Calculated properties

HISS run on ScIrGa₂ (Cmcm), at 1.5 GPa (remark: without LO-TO splitting) finished: maximum zone-center phonon frequency (no LO-TO splitting) = 243 cm-1